the aqueous equilibrium [NbO(O2)2(H2O)2]⁻ + H2O2 ⇌ [Nb(O2)3(H2O)]⁻ + 2 H2O (ligand, in any protonation state: peroxide) was studied in PBE0-D3(BJ)/SMD//B3LYP-D4 with 12 explicit outer waters (remark: not checked against measurements, and ωB97M-V/SMD's mean absolute error on binding constants is 1.8 log units), where its decimal logarithm of the equilibrium constant K at 25 °C equals 5.0.

Pt(MeCp)Me3 adsorbed on β-Si3N4(0001) with 6.0 F and 6.0 NH per nm² (molecular adsorption, coverage 0.67 nm⁻²) was studied in ωB97M-V//r2SCAN+rVV10 (remark: not checked against measurements), where its ΔE_ads (negative means binding) equals -0.66 eV.

The reaction [C5H13O2Si]* + Mo(CO)6 → [C5H13O2Si]Mo(CO)5* + CO at a full inhibitor layer of trimethoxy(propyl)silane (bound by Si(nPr)(OMe)3 + H* → SiC5H13O2* + CH4O; 2.8 per nm²) on amorphous SiO₂ with 4.1 OH/nm² (surface cell area 1.45 nm²) was studied in HSE06-D3(BJ)//r2SCAN+rVV10 (remark: not checked against measurements; one patch of a glass that a learned potential made; the slab has a lower form), where its ΔE‡ relative to the separated reactants equals 1.17 eV, its transition-state energy relative to the adsorbed state equals 1.69 eV, its energy of the adsorbed products relative to the separated reactants equals 0.83 eV and its ΔE, separated reactants → separated products equals 0.84 eV.

Within r2SCAN, interstitial C next to interstitial N in 4H-SiC [P63mc] (4H polytype, charge -1, C1 symmetry) is found to have a N–C bond length at the defect of 1.449 Å, an interatomic distance d_C–C from the defect C, averaged over 2 adjacent C atoms of 1.534 Å and a total magnetic moment (spin contribution) of 0 μ_B.

An O atom (bonded to 1 In, 1 Ga and 2 Zn at 1.95 to 2.25 Å) in melt-quenched amorphous InGaZnO₄ (quench rate 270 K/ps) (sample 5, generated by quenching, no defect introduced) was studied in LAK on r2SCAN geometries (remark: such values missed their lab check; a learned potential made the glass), where its ¹⁷O NMR quadrupolar coupling parameter C_Q equals 1.78 MHz.

Within r2SCAN+rVV10//rev-vdW-DF2, the dissociation of adsorbed CHCHO into adsorbed CHCO and H on Mo(111) (remark: the same calculation in rev-vdW-DF2 missed its lab check) is found to have an activation energy (E_a) relative to the adsorbed reactant state of 0.41 eV.

one additional C atom incorporated in an amorphous TaN matrix (mean of the model structures) was studied in r2SCAN (remark: not checked against measurements; a most stable site has a host atom moved to another place, and a lower one may have been missed; leaves out a cell with no converged saddle; a learned potential made the glass), where its zero-point correction to the activation energy of diffusion equals -0.04 eV.

the gas-phase fragmentation of the rearranged CHClI₂⁺ cation to Cl⁺ and neutral CHI₂ was studied in ωB97M-V//ωB97X-D3(BJ) (remark: not checked against measurements), where its energy change on dissociation at 0 K equals 6.94 eV.

Within r2SCAN on r2SCAN+rVV10 geometries, a surface Ir atom (bonded to 9 Ir, and to N of the adsorbate; 0.1 Å above the adsorbate-free surface's top heavy atom; one of 3 alike) beside intact adsorbed NO on bare (111)-oriented iridium surface (adsorption density 0.98 nm⁻²) is found to have a ground-state Bader charge of Ir of 0.10 e and a Bader charge of Ir with the core hole (hole charge included) of -0.05 e.

Within PBEsol, Pca2₁ ZrO₂ with 6.25% Ti on the cation sites (ε_biax = +3%, (001) film, one Zr₃₀Ti₂O₆₄ SQS, monodomain, axes: 1 long, 3 along P (P = 0 in fluorite)) (remark: not checked against measurements) is found to have a piezoelectric tensor component e33 of -2.59 C m⁻², a piezoelectric tensor component e31 of -4.26 C m⁻², a piezoelectric tensor component e32 of -2.80 C m⁻², a piezoelectric tensor component e15 of -0.83 C m⁻² and a piezoelectric tensor component e24 of 0.55 C m⁻².

The reaction HfCpCl3 → Hf(C5H5)Cl2* + Cl* (HfCpCl3 = trichloro(cyclopentadienyl)hafnium) on Cu (111), bare (surface cell area 0.88 nm²) was studied in optB88-vdW//r2SCAN+rVV10 (remark: r2SCAN+rVV10 missed its lab check on barriers), where its transition-state energy relative to the adsorbed state equals 0.09 eV and its ΔE‡ relative to the separated reactants equals -0.64 eV.

the gas-phase dissociation Si(nPr)Cl3⁻ → Si(nPr)Cl2 + Cl⁻ was studied in ωB97M-V//ωB97X-D3(BJ) (remark: not checked against measurements), where its energy change on dissociation at 0 K equals 1.55 eV.

Within HSE06 ΔSCF on r2SCAN geometries, a Zn atom (with a share of the trapped electrons; neighbours O at 1.85, 1.89 and 2.04 Å; nearest metal Zn at 2.61 Å; 1.92 Å from the defect) at an O vacancy (charge 0; the missing O was bonded to 1 In and 3 Zn; nearest metals Zn at 1.7 Å, In at 1.9 Å, Zn at 1.9 Å, Zn at 2.2 Å and Zn at 3.0 Å) in indium zinc oxide (amorphous, 1 In per 3 Zn) (remark: not checked against measurements; a learned potential made the glass; it may ionize in a larger cell) is found to have a ΔE_B(Zn 2p) with respect to the pristine-film Zn average of -0.23 eV.

2H-MoSe2 (P63/mmc) with Ta on 4.17% of the Mo sites (6.7×10²⁰ cm⁻³) (bulk layered crystal, periodic array of neutral dopants, at the undoped r2SCAN+rVV10 lattice, no spin-orbit coupling) was studied in r2SCAN on r2SCAN+rVV10 geometries (remark: the same calculation in HSE06 missed its lab check; the sampled k-points may miss some valleys), where its m*_opt (holes) equals 1.08 m_e and its unscreened plasma frequency equals 0.928 eV.

Within optB88-vdW//rev-vdW-DF2, RuF adsorbed on B-precovered Ru(0001) with 23.6 B atoms per nm² (supercell area of 1.02 nm²) (remark: the same calculation in rev-vdW-DF2 missed its lab check on clean surfaces; the layer has a lower arrangement that the search missed; the search may have missed a lower arrangement of the layer) is found to have an E_f [reference phases: Ru(s), HF(g), H₂(g)] of -0.86 eV and a change in adsorbate binding energy from the clean surface (positive = weakened, negative = strengthened) of -0.98 eV.

the splitting of the silicon–fluorine bond of SiH(SiH₃)₂–F (a cluster mimicking silicon etched with a halogen) by OH⁻ in water (3 added explicit waters, c(etchant) = 1 mol/L, along the associative path) was studied in LC-ωPBE-D3(BJ)/SMD//B3LYP-D4 (remark: this method missed its lab check), where its relative Gibbs energy of the pre-reactive complex (25 °C, separated reactants as zero) equals 37.8 kJ/mol, its free energy of the adduct intermediate relative to the isolated reactants at 25 °C equals -14.6 kJ/mol, its ΔG_TS2 relative to the free reactants (Si-F breaking, T = 25 °C) equals -5.4 kJ/mol and its product-complex free energy at 25 °C, referenced to the free reactants equals -32.7 kJ/mol.

the Cl_O defect in a-In-Ga-Zn-O with a cation ratio of In:Ga:Zn = 1:2:1 (host O site with Zn/In/Ga/In neighbours originally at 1.99/2.16/2.18/2.23 Å, E_F at CB minimum, w.r.t. ½Cl₂ and ½O₂) was studied in HSE06 (relaxed in HSE06) (remark: a learned potential made the glass; not checked against measurements; one site in one model), where its formation energy at charge +1 equals 2.04 eV.

Within PBEsol on r2SCAN+rVV10 geometries, an anatase TiO₂ supercell of 8 formula units with 1 Ti replaced by Y and 1 H added interstitially (lowest-energy configuration found, zero stress, space group P1, axes of the ideal anatase cell with a ≤ b) (remark: not checked against measurements) is found to have a mean Born effective charge Z*_aa of Ti of 6.01 e, an average Born dynamical charge of Ti along b of 6.26 e, a mean Born effective charge Z*_cc of Ti of 5.44 e, a mean Born effective charge Z*_aa of Y of 3.71 e, an average Born dynamical charge of Y along b of 4.24 e and a mean Born effective charge Z*_cc of Y of 4.24 e.

Within RPBE + a Boltzmann size-effect model, cubic Mg-Ag-Cd compound MgAg₂Cd [Fm3̄m] (grain-boundary-free, perfectly rough surfaces (p = 0), orientationally averaged) (remark: not checked against measurements; its bulk resistivity comes from a calculation that missed its lab check) is found to have a 295 K resistivity of a square nanowire, 5 nm × 5 nm cross-section of 24.2 μΩ-cm, a 295 K resistivity of a square nanowire, 10 nm × 10 nm cross-section of 14.7 μΩ-cm, a 295 K resistivity of a square nanowire, 20 nm × 20 nm cross-section of 9.91 μΩ-cm and a 295 K resistivity of a square nanowire, 50 nm × 50 nm cross-section of 7.03 μΩ-cm.

Within r2SCAN+rVV10 on r2SCAN geometries, an Al atom dissolved interstitially in amorphous Al₂O₃ (mean of per-cell minimum-energy sites) (remark: not checked against measurements; a learned potential made the glass; a charge between them is left out, as it didn't stay on the guest) is found to have an E(3+/1+) - E_VBM of 3.11 eV.

the gas-phase dissociative ionization e⁻ + PCl2(OEt) → PCl(OEt) + Cl⁺ + 2 e⁻ was studied in r2SCAN-D4//ωB97X-D3(BJ) (remark: not checked against measurements), where its 0 K thermochemical limit for the reaction equals 16.57 eV.

Within LC-ωPBE-D3(BJ)/SMD//B3LYP-D4, the aqueous cleavage of the Si-N bond of Si(CH3)2(NH2)-NHSiH3 (a cluster model of SiCN) by HF with H3O⁺ (3 further explicit waters, etchant at 1 mol/L, its parts already together, associative path) (remark: this method missed its lab check; the change with temperature is unreliable; ωB97M-V's Si-N barriers are far below those from measured etch rates) is found to have a base-10 logarithm of the per-bond Eyring rate in s⁻¹ at 80 °C and a pre-associated etchant concentration of 1 mol L⁻¹ of 8.3.

Within B3LYP-D4/C-PCM, the third transition state in the aqueous oxidation of the Ge-Si bond of Ge(SiH3)(OH)2-SiH3 (a cluster model of SiGe) by H2O2 with H3O⁺ (3 further explicit waters, etchant at 1 mol/L, its parts already together, multistep oxidation; at this point: Ge-O forms, O-O breaks and 2 H transfers) is found to have a Ge–Si(leaving group) distance of 3.169 Å, an imaginary frequency (absolute value) of 452 cm^-1, a bond-forming Ge–O distance of 2.193 Å and an attack angle relative to the bond to the leaving group of 31 degrees.

substitutional Si on the C site near the SiO₂/4H-SiC(112̄0) interface (at a depth of 3.7 Å in the 4H-SiC from interface 2, site bound to 4 Si) was studied in HSE06 (remark: one site in one model; a metastable level; includes a wider rearrangement of the stack; not converged with the cell's size; its depth differs with its charge; this method missed its lab check), where its ε(+2/+1) − E_VBM, 4H-SiC equals 2.11 eV, its +2/+1 ionization level below the CBM of 4H-SiC equals 1.03 eV, its defect level (+2/+1) above E_V of a-SiO₂ equals 4.23 eV and its E_CBM(a-SiO₂) − ε(+2/+1) equals 3.25 eV.